Computed values

crystal  symmetry  system  method  remark  result
VWS₄  C2/m  two-dimensional crystal, 3-layer  PBE+D3(BJ)  -  D(E) averaged from about 0.2 eV below to about 0.2 eV above E_F 0.498 states/eV per atom
HfWSe₄  Cm  -  r2SCAN+D3(BJ)  -  D(E) averaged from about 0.2 eV below to about 0.2 eV above E_F 0.452 states/eV per atom
CrMo₂  I4/mmm  (110) face, 10.9 Å thick  PBE  doubtful  D(E) averaged from about 0.2 eV below to about 0.2 eV above E_F 0.895 states/eV per atom
Zn₂CuNi  Pmmm  (110) face, 8.4 Å thick  vdW-DF-C09  doubtful  D(E) averaged from about 0.2 eV below to about 0.2 eV above E_F 0.407 states/eV per atom
MoTiSe₄  Pmma  two-dimensional crystal, 2-layer  PBE+D2  -  D(E) averaged from about 0.2 eV below to about 0.2 eV above E_F 0.544 states/eV per atom
h-Al₂Ti  -  -  r2SCAN  -  D(E) averaged from about 0.2 eV below to about 0.2 eV above E_F 0.399 states/eV per atom
Zintl phase sodium thallide  -  (001) face, 17.3 Å thick  PBEsol  doubtful  D(E) averaged from about 0.2 eV below to about 0.2 eV above E_F 0.549 states/eV per atom
NiPtFe  P3m1  -  PBE  -  D(E) averaged from about 0.2 eV below to about 0.2 eV above E_F 0.896 states/eV per atom; mean Fermi speed 3.930 10⁵ m/s; spin polarisation near the Fermi level -58.97 %; max. atomic spin moment m_s 2.830 μB
Ga₂Zr₃  P4/mbm  (100) face, 7.3 Å thick  PBE  -  D(E) averaged from about 0.2 eV below to about 0.2 eV above E_F 1.371 states/eV per atom
β-FeB  Pnma  (001) surface, 7.9 Å film  r2SCAN  -  D(E) averaged from about 0.2 eV below to about 0.2 eV above E_F 0.439 states/eV per atom; spin polarisation near the Fermi level -35.93 %; max. atomic spin moment m_s 2.491 μB
RuNiCo  Imm2  (010) face, 8.8 Å thick  RPBE  -  D(E) averaged from about 0.2 eV below to about 0.2 eV above E_F 1.661 states/eV per atom
PdHfSi  -  film, in (001) orientation,, about 11 Å thick, with tantalum in place of the outermost silicon  PBEsol  -  D(E) averaged from about 0.2 eV below to about 0.2 eV above E_F 0.876 states/eV per atom
AgCa₂Si  -  film, in (010) orientation,, ~8 Å thick, indexed on the ordered crystal's axes  LDA  -  D(E) averaged from about 0.2 eV below to about 0.2 eV above E_F 0.595 states/eV per atom
Ni₂CoSi₆  I4/mmm  (100) face, 5.7 Å thick  r2SCAN  -  D(E) averaged from about 0.2 eV below to about 0.2 eV above E_F 0.474 states/eV per atom
Sn₄Pt  Ccce  (001) face, 12.8 Å thick  PBEsol  -  D(E) averaged from about 0.2 eV below to about 0.2 eV above E_F 0.474 states/eV per atom
Cd₃S₂Se  P-3m1  (11-20) face, 5.8 Å thick  PBEsol  -  D(E) averaged from about 0.2 eV below to about 0.2 eV above E_F 0.342 states/eV per atom
TaHfC₂  R-3m  (11-20) face, 9.6 Å thick  r2SCAN  -  D(E) averaged from about 0.2 eV below to about 0.2 eV above E_F 0.352 states/eV per atom
Mo₂Ti₂CN  I-4m2  (100) face, 4.2 Å thick  PBEsol  -  D(E) averaged from about 0.2 eV below to about 0.2 eV above E_F 0.755 states/eV per atom
PbSiGe₂  R3m  (11-20) face, 6.2 Å thick  PBE+D3(BJ)  -  D(E) averaged from about 0.2 eV below to about 0.2 eV above E_F 0.545 states/eV per atom
La₂TeI₂  R-3m  two-dimensional crystal, 2-layer  r2SCAN+D3(BJ)  -  D(E) averaged from about 0.2 eV below to about 0.2 eV above E_F 0.456 states/eV per atom
TiNiSi2  -  (100) film, about 8 Å thick (on the ordered crystal's own axes), with Zr for the outermost Ti  RPBE  -  D(E) averaged from about 0.2 eV below to about 0.2 eV above E_F 0.390 states/eV per atom
Ru2FePb  Fm-3m  (110) surface, 11.0 Å film  PBEsol  -  D(E) averaged from about 0.2 eV below to about 0.2 eV above E_F 1.009 states/eV per atom; spin polarisation near the Fermi level 28.23 %; max. atomic spin moment m_s 3.202 μB
AuLi₂Mg₃  P-3m1  (10-10) face, 16.1 Å thick  PBEsol  -  D(E) averaged from about 0.2 eV below to about 0.2 eV above E_F 0.391 states/eV per atom
NiPdGeSi  P2₁/m  -  r2SCAN  -  D(E) averaged from about 0.2 eV below to about 0.2 eV above E_F 0.351 states/eV per atom